Calculated properties

SiCH₂CHCH₂ adsorbate on CoSi₂(111), Si-terminated was studied in rev-vdW-DF2 (remark: this method missed its lab check), where its formation energy (against CH4(g), SiH4(g) and H2(g)) equals 2.02 eV.